Calculated properties

With r2SCAN+rVV10, we obtain for Rb3Pb2CeS6 (C2/m) a nearest neighbours (Ce–S) of 2.75 Å, a nearest neighbours (Pb–S) of 2.91 Å and a nearest neighbours (Rb–S) of 3.28 Å.
With r2SCAN meta-GGA, we obtain for LaMg2Ge2 (I4/mmm) a nearest neighbours (Ge–Ge) of 2.57 Å, a nearest neighbours (Mg–Ge) of 2.74 Å and a nearest neighbours (La–Ge) of 3.35 Å.
With r2SCAN meta-GGA, we obtain for Pd4Cu5 (Immm) a nearest neighbours (Cu–Cu) of 2.44 Å and a nearest neighbours (Pd–Cu) of 2.57 Å.
Calculations on Ag2PS5 (Cm) with r2SCAN+rVV10 yield a nearest neighbours (P–S) of 2.00 Å, a nearest neighbours (S–S) of 2.01 Å and a nearest neighbours (Ag–S) of 2.51 Å.
With r2SCAN+rVV10, we obtain for C5H4O2S3 (P21/c) a nearest neighbours (C–H) of 1.09 Å, a nearest neighbours (C–O) of 1.35 Å and a nearest neighbours (C–S) of 1.66 Å.
Calculations on CoPtN (R-3m) with r2SCAN meta-GGA yield a nearest neighbours (N–N) of 1.35 Å, a nearest neighbours (Co–N) of 1.84 Å and a nearest neighbours (Co–Pt) of 2.66 Å.
With r2SCAN meta-GGA, we obtain for Zr6Sb2P (P-62m) a nearest neighbours (Zr–P) of 2.66 Å and a nearest neighbours (Zr–Sb) of 2.94 Å.
With r2SCAN+rVV10, we obtain for KSmIn2Br6 (R3) a nearest neighbours (Sm–Br) of 2.83 Å, a nearest neighbours (K–Br) of 3.15 Å and a nearest neighbours (In–Br) of 3.21 Å.
With r2SCAN+rVV10, we obtain for CsLiScBr5 (C2/c) a nearest neighbours (Li–Br) of 2.50 Å, a nearest neighbours (Sc–Br) of 2.64 Å and a nearest neighbours (Cs–Br) of 3.47 Å.
With r2SCAN meta-GGA, we obtain for MnIr3 (Cmmm) a nearest neighbours (Ir–Ir) of 2.70 Å and a nearest neighbours (Mn–Ir) of 2.70 Å.
With r2SCAN+rVV10, we obtain for TlAgInBr5 (C2/c) a nearest neighbours (In–Br) of 2.52 Å, a nearest neighbours (Ag–Br) of 2.57 Å and a nearest neighbours (Tl–Br) of 3.11 Å.
With r2SCAN meta-GGA, we obtain for UMn2 (Fd-3m) a nearest neighbours (Mn–Mn) of 2.58 Å and a nearest neighbours (U–Mn) of 3.03 Å.
With r2SCAN meta-GGA, we obtain for Ca2Rh4Sb3As (P-4m2) a nearest neighbours (Rh–As) of 2.55 Å, a nearest neighbours (Rh–Sb) of 2.55 Å and a nearest neighbours (Ca–Rh) of 3.37 Å.
Calculations on HfZrPd2 (Pmc21) with r2SCAN meta-GGA yield a nearest neighbours (Zr–Pd) of 2.76 Å and a nearest neighbours (Hf–Pd) of 2.79 Å.
With r2SCAN+U, we obtain for Mn2O(PO4) (Pnma) a nearest neighbours (P–O) of 1.50 Å and a nearest neighbours (Mn–O) of 1.93 Å.
With r2SCAN+rVV10, we obtain for La6SeCl8 (R-3) a nearest neighbours (La–Cl) of 2.87 Å and a nearest neighbours (La–Se) of 2.95 Å.